RPBE ΔSCF on r2SCAN+rVV10 geometries predicts that a surface Cu atom (bonded to 9 Cu, and to O of the adsorbate; 0.1 Å above the adsorbate-free surface's top heavy atom; one of 3 alike) beside adsorbed atomic O on clean Cu(111) surface (θ = 1.14 nm⁻²) has a Cu 2p3/2 core-level binding energy relative to E_F (calibrated against one experimental peak) of 932.42 eV and a ΔBE(Cu 2p3/2) vs. the substrate peak of -0.39 eV.